Computed values

Q: What does HSE give for Be on Al's site next to Ca on Al's site in wurtzite AlN (P63mc) (in its lowest form at each charge) (remark: the pair may not be bound; not checked against measurements)?
A: The ΔV_rel (q = -2, EF = EV) is 8.9 Å3, the ΔV_rel (q = -2, EF = EC) is -5.1 Å3, the ∂E^f/∂ε_biax, (001) plane, tensile ε > 0, q = -2, EF = VBM is -429 meV/% and the strain derivative of the defect formation energy under uniaxial tension along [100], charge state -2, Fermi level at the VBM is -152 meV/%.

Q: What does r²SCAN give for the Ga-Si pair (Ga_Al–Si_Al) in α-Al2O3 (most stable configuration of each charge state) (remark: not checked against measurements)?
A: The ΔV_rel (q = -1, EF = EV) is 11.4 Å3, the ΔV_rel (q = -1, EF = EC) is 3.4 Å3, the ∂E^f/∂ε_biax, (001) plane, tensile ε > 0, q = -1, EF = VBM is -440 meV/% and the strain derivative of the defect formation energy under uniaxial tension along [100], charge state -1, Fermi level at the VBM is -155 meV/%.

Q: What does DD-r2SCAN give for Al on Hf's site next to Nb on Hf's site in monoclinic HfO2 (P21/c) (in its lowest form at each charge) (remark: not checked against measurements)?
A: The ΔV_rel (q = -1, EF = EV) is -4.3 Å3 and the ΔV_rel (q = -1, EF = EC) is -5.5 Å3.

Task: estimate the GGA-PBEsol result for Br at an interstitial site in c-BN (most stable configuration on the diffusion path) (remark: a rival form or path lies close; not checked against measurements).
Answer: ΔV_rel (q = -1, EF = EV) 26.5 Å3 and ΔV_rel (q = -1, EF = EC) 26.1 Å3

Task: estimate the r²SCAN result for the Nb-vacancy pair (Nb_Zr–Vac_Zr) in monoclinic ZrO2 (most stable configuration of each charge state) (remark: not checked against measurements).
Answer: ΔV_rel (q = -3, EF = EV) 4.0 Å3, ΔV_rel (q = -3, EF = EC) 3.7 Å3, ∂E^f/∂ε_biax, (001) plane, tensile ε > 0, q = -3, EF = VBM -155 meV/% and strain derivative of the defect formation energy under uniaxial tension along [100], charge state -3, Fermi level at the VBM -135 meV/%

Task: estimate the HSE result for Ge on Ga's site next to N on O's site in beta-Ga2O3 (C2/m) (in its lowest form at each charge) (remark: the pair may not be bound; not checked against measurements).
Answer: ΔV_rel (q = +2, EF = EV) 1.6 Å3, ΔV_rel (q = +2, EF = EC) 16.5 Å3, ∂E^f/∂ε_biax, (001) plane, tensile ε > 0, q = +2, EF = VBM -153 meV/% and strain derivative of the defect formation energy under uniaxial tension along [100], charge state +2, Fermi level at the VBM -86 meV/%

Q: What does r²SCAN give for the Au-Ga pair (Au_Si–Ga_Si) in c-Si (most stable configuration of each charge state)?
A: The ΔV_rel (q = +1, EF = EV) is 6.2 Å3, the ΔV_rel (q = +1, EF = EC) is 3.3 Å3, the biaxial strain coefficient of the defect formation energy ((001) plane, tensile positive), lowest value over all orientations, charge state +1, Fermi energy at the valence-band edge is -56 meV/%, the maximum dE_f/dε over defect orientations for biaxial tensile strain in the (001) plane, q = +1, EF at the VBM is -29 meV/%, the dE_f/dε for uniaxial stress ∥ [110] (ε > 0 in tension, q = +1, EF = E_VBM, min. over orientations) is -54 meV/% and the maximum strain derivative of the defect formation energy over orientations, uniaxial tension along [110], charge state +1, Fermi level at the VBM is 1 meV/%.

Q: What does HSE give for the Sn-H pair (Sn_Si–H_i) in α-quartz SiO2 (P3221, trigonal) (most stable configuration of each charge state) (remark: not checked against measurements)?
A: The ΔV_rel (q = +1, EF = EV) is 9.7 Å3, the ΔV_rel (q = +1, EF = EC) is 26.5 Å3, the ∂E^f/∂ε_biax, (001) plane, tensile ε > 0, q = +1, EF = VBM is -39 meV/%, the dE_f/dε for uniaxial stress ∥ [100] (ε > 0 in tension, q = +1, EF = E_VBM, min. over orientations) is -46 meV/% and the maximum strain derivative of the defect formation energy over orientations, uniaxial tension along [100], charge state +1, Fermi level at the VBM is 15 meV/%.

Task: estimate the r²SCAN result for Ti on Si's site next to interstitial O in 4H-SiC (P63mc) (in its lowest form at each charge) (remark: not checked against measurements).
Answer: ΔV_rel (q = +1, EF = EV) 14.5 Å3, ΔV_rel (q = +1, EF = EC) 14.8 Å3, ∂E^f/∂ε_biax, (001) plane, tensile ε > 0, q = +1, EF = VBM -570 meV/%, dE_f/dε for uniaxial stress ∥ [100] (ε > 0 in tension, q = +1, EF = E_VBM, min. over orientations) -281 meV/% and maximum strain derivative of the defect formation energy over orientations, uniaxial tension along [100], charge state +1, Fermi level at the VBM -123 meV/%

Task: estimate the HSE result for Sb substituting for Ga in CuAu-I ordered In0.5Ga0.5As (P-4m2, tetragonal) (ordered alloy, ground-state structure in each charge state) (remark: not checked against measurements).
Answer: ΔV_rel (q = +1, EF = EV) 19.8 Å3, ΔV_rel (q = +1, EF = EC) 36.5 Å3, ∂E^f/∂ε_biax, (001) plane, tensile ε > 0, q = +1, EF = VBM -127 meV/% and strain derivative of the defect formation energy, dE_f/dε, for uniaxial tensile stress along [100] (tetragonal cell axes), q = +1, EF at the VBM -62 meV/%

Q: What does r²SCAN give for Pt at an interstitial site in sinoite (Si2N2O) (most stable configuration on the diffusion path) (remark: a rival form or path lies close; not checked against measurements)?
A: The relaxation volume in charge state 0 is 6.0 Å3.

Q: What does HSEsol give for Ca on Y's site next to Hf on Y's site in cubic Y2O3 (Ia-3) (in its lowest form at each charge) (remark: not checked against measurements)?
A: The relaxation volume in charge state 0 is -5.7 Å3, the lower bound over defect orientations of the formation energy change per unit tensile biaxial strain in the (001) plane, defect charge 0 is 50 meV/%, the (dE_f/dε_∥)_max over orientations, (001) biaxial strain, tension positive, q = 0 is 63 meV/%, the strain derivative of the defect formation energy for uniaxial stress along [110] (tensile strain positive), charge state 0, minimum over defect orientations is 2 meV/% and the strain sensitivity of the defect formation energy under [110] uniaxial tensile stress, signed maximum over orientations (q = 0) is 41 meV/%.

Task: estimate the HSE result for Bi on Ge's site next to Ga on Ge's site in diamond-cubic Ge (Fd-3m) (in its lowest form at each charge).
Answer: relaxation volume in charge state 0 16.4 Å3, dE_f/dε for biaxial strain in the (001) plane, tension positive, q = 0 -96 meV/% and formation energy change per unit tensile strain under [110] uniaxial stress, defect charge 0 -47 meV/%

Task: estimate the r²SCAN result for interstitial Li in ZrSiO4 (I41/amd) (in the lowest form on its migration path) (remark: not checked against measurements).
Answer: ΔV_rel (q = +1, EF = EV) 4.0 Å3 and ΔV_rel (q = +1, EF = EC) 8.5 Å3

Task: estimate the r²SCAN result for Ti substituting for Zn in zincblende ZnS (F-43m, cubic) (most stable configuration of each charge state) (remark: not checked against measurements).
Answer: ΔV_rel (q = +2, EF = EV) 13.5 Å3, ΔV_rel (q = +2, EF = EC) 32.2 Å3, ∂E^f/∂ε_biax, (001) plane, tensile ε > 0, q = +2, EF = VBM -53 meV/% and strain derivative of the defect formation energy under uniaxial tension along [110], charge state +2, Fermi level at the VBM -27 meV/%

Task: estimate the HSE result for the B-H pair (B_Be–H_i) in wurtzite BeO (most stable configuration of each charge state) (remark: not checked against measurements).
Answer: ΔV_rel (q = -2, EF = EV) 15.9 Å3, ΔV_rel (q = -2, EF = EC) -0.1 Å3, ∂E^f/∂ε_biax, (001) plane, tensile ε > 0, q = -2, EF = VBM -539 meV/%, dE_f/dε for uniaxial stress ∥ [100] (ε > 0 in tension, q = -2, EF = E_VBM, min. over orientations) -255 meV/% and maximum strain derivative of the defect formation energy over orientations, uniaxial tension along [100], charge state -2, Fermi level at the VBM -145 meV/%

Task: estimate the DD-r2SCAN result for the Mg-vacancy pair (Mg_Ga–Vac_Ga) in zincblende GaP (most stable configuration of each charge state) (remark: not checked against measurements).
Answer: ΔV_rel (q = -2, EF = EV) -12.7 Å3, ΔV_rel (q = -2, EF = EC) -7.0 Å3, biaxial strain coefficient of the defect formation energy ((001) plane, tensile positive), lowest value over all orientations, charge state -2, Fermi energy at the valence-band edge 15 meV/%, maximum dE_f/dε over defect orientations for biaxial tensile strain in the (001) plane, q = -2, EF at the VBM 217 meV/%, dE_f/dε for uniaxial stress ∥ [110] (ε > 0 in tension, q = -2, EF = E_VBM, min. over orientations) -16 meV/% and maximum strain derivative of the defect formation energy over orientations, uniaxial tension along [110], charge state -2, Fermi level at the VBM 229 meV/%

Task: estimate the r²SCAN result for Ni on B's site in cubic BAs (F-43m) (in its lowest form at each charge) (remark: not checked against measurements).
Answer: relaxation volume in charge state 0 10.2 Å3, dE_f/dε for biaxial strain in the (001) plane, tension positive, q = 0 -138 meV/% and formation energy change per unit tensile strain under [110] uniaxial stress, defect charge 0 -68 meV/%

Task: estimate the r²SCAN result for S migration by the interstitial mechanism in TiSi2 (Cmcm) (on the way S takes a site of Si and pushes that atom out, at the highest saddle for diffusion within the (010) plane, S next to 3 Si and 1 Ti, host Si displaced off the lattice sites) (remark: rough, from a coarse k-mesh).
Answer: defect relaxation volume 27.3 Å3

Q: What does HSE give for Be on Ga's site next to a vacancy of Ga in wurtzite GaN (P63mc) (in its lowest form at each charge) (remark: not checked against measurements)?
A: The ΔV_rel (q = -2, EF = EV) is -3.1 Å3, the ΔV_rel (q = -2, EF = EC) is -15.3 Å3, the ∂E^f/∂ε_biax, (001) plane, tensile ε > 0, q = -2, EF = VBM is 105 meV/%, the dE_f/dε for uniaxial stress ∥ [100] (ε > 0 in tension, q = -2, EF = E_VBM, min. over orientations) is 16 meV/% and the maximum strain derivative of the defect formation energy over orientations, uniaxial tension along [100], charge state -2, Fermi level at the VBM is 47 meV/%.

Task: estimate the r²SCAN result for interstitial H in Ta4N5 (I4/m) (most stable site, H next to 1 N) (remark: rough, from a coarse k-mesh).
Answer: defect relaxation volume 3.0 Å3

Task: estimate the HSE result for the La-N pair (La_Zr–N_O) in ordered Hf0.5Zr0.5O2 (Pc, monoclinic) (ordered alloy, ground-state structure in each charge state) (remark: not checked against measurements).
Answer: ΔV_rel (q = +1, EF = EV) 17.8 Å3 and ΔV_rel (q = +1, EF = EC) 19.5 Å3

Task: estimate the r²SCAN result for interstitial I in TaN (P-6m2) (most stable site, I takes a site of N and pushes that atom out, I next to 4 N and 6 Ta, host N displaced off the lattice sites) (remark: rough, from a coarse k-mesh).
Answer: defect relaxation volume 31.3 Å3

Q: What does r²SCAN give for an added Cl atom in NiSi (Pnma) (having taken the site of one Si, which it pushed off) (remark: another form has nearly the same energy)?
A: The ΔV_rel, 192-site supercell is 27.3 Å3, the d_min(defect–Ni) is 2.23 Å and the net atomic charge of the Cl defect atom from Bader analysis is -0.61 e.